Calculated properties

An arsenic-on-selenium substitution (site 3 of 4) in Hf2ZrSnSe8 [P2/m] (1 in 16) was studied in r2SCAN+D3(BJ), where its substitutional energy equals 1.85 eV. Within MACE-MPA-0 (machine-learned potential), the (110) surface of NpO2 [Fm-3m] (7.5 Å film) is found to have a specific surface energy of 1.23 J/m². Within r²SCAN, a slab model of the (010) surface of W2MoVO8 (about 10 Å thick (on the ordered crystal's own axes), with S for the outermost O) (remark: doubtful) is found to have a DOS near EF (about ±0.2 eV) of 0.370 states/eV per atom, a degree of spin polarisation around EF of -0.35 % and a maximum spin magnetic moment on a single atom of 1.477 μ_B. A selenium-on-oxygen substitution (site 1 of 2) in MgY2HfO6 [R3] (1 in 24) was studied in GW (G0W0@r2SCAN), where its calculated widest band gap in the vicinity of the Fermi level equals 5.605 eV and its calculated highest occupied to lowest unoccupied eigenvalue gap equals 5.605 eV. Within r²SCAN, the (100) surface of WPt5 [Cmmm] (3.9 Å film) is found to have a mean nearest-neighbor separation of 2.567 angstrom, a film thickness (nucleus to nucleus) of 2.929 angstrom and a shortest interatomic distance of 2.510 angstrom. Within PBEsol+DMFT, a (10-10) slab of ZrNiAl-type GdPdAl (12.4 Å film) is found to have a largest long-lived d-shell local moment in the paramagnetic state of 0.009 μ_B, a maximum instantaneous local moment of a d shell of 0.763 μ_B and a mass enhancement factor of 1.002. Within HSE, a (10-10) slab of Pb6Se5Te [P-3m1] (3.8 Å film) is found to have a calculated band gap of 1.25 eV. A (100) slab of TiRhPtZn [I-4m2] (4.0 Å film) was studied in r²SCAN, where its work function Φ equals 4.71 eV. Within HSE, Ag2HgSeI2 [Cmc2_1] is found to have an electron band mass of 0.26 mₑ. Within mBEEF, In2VFCl4 [P4/mmm] is found to have a DOS near EF (about ±0.4 eV) of 0.364 states/eV per atom, a degree of spin polarisation around EF of 91.36 % and a maximum spin magnetic moment on a single atom of 2.054 μ_B. Within r2SCAN+rVV10, Co3Tl2O8 [C2/m] is found to have a magnetic moment per atom of 0.08 μB/atom. Within r2SCAN+rVV10, Ge2MgSb7Te14 [Pm] (close pair) (remark: doubtful) is found to have a defect–defect interaction energy (negative if attractive) of 0.230 eV.